DFT results

With DFT-r2SCAN, we obtain for the Y-Mg-Cu compound Y₂Mg₂Cu (Ibam, no. 72) a mean Bader atomic volume of yttrium of 24.0 Å3, a mean Bader atomic volume of magnesium of 21.4 Å3 and a mean Bader atomic volume of copper of 30.0 Å3.